Simulation summary

Task: estimate the r2SCAN on HSE06 geometries result for Os on Mg's site in MgO in Fm-3m (charge -1, spin 1/2, about D4h symmetry, nucleus: Mg with 6 O at 1.90 to 2.13 Å, 4.33 Å from the atom with the most spin, mean of 2 alike) (remark: the isotropic part lacks core polarization).
Answer: isotropic hyperfine constant a(²⁵Mg) -10.7 MHz and axial component b of the ²⁵Mg hyperfine tensor (A∥ = A_iso + 2b) -0.55 MHz